According to HSE06 on r2SCAN+rVV10 geometries, magnesium- and tantalum-codoped wurtzite AlN, with 33.3% and 16.7% of cation sites occupied, respectively (σ = 0, single SQS configuration, Al₂₄Mg₁₆Ta₈N₄₈) (remark: this method missed its lab check) has a calculated band gap (counting any defect levels) of 2.65 eV.

At the ωB97X-D3(BJ) level, gaseous Ru(CO)3(PH3)⁻ (doublet, anion of: tricarbonyl(phosphine)ruthenium) shows a highest Hirshfeld spin population on one carbonyl ligand of 0.14 and a Hirshfeld spin population on the phosphine ligand of 0.11.